At the r2SCAN level, tetragonal MoNi₆Al [#123] shows an energy of formation of -0.2 eV/atom.
According to PBEsol, tetragonal Al₄GeAs₂Se [#121] has a mean electron mass of 0.32 m_e.